According to r²SCAN+rVV10, initially bare RuAl(110), after adsorbing 12.0 H per nm² (1.00 nm² cell) (remark: from a provisional projection; r2SCAN+rVV10's magnetism here may be an artefact) has a ⟨ICOHP⟩ of intact Al–Ru back bonds, before modification, surface Al sites taking up 1 added H of -1.89 eV and a post-modification mean ICOHP of surviving back bonds to Ru at surface Al bonded to 1 added H of -1.74 eV.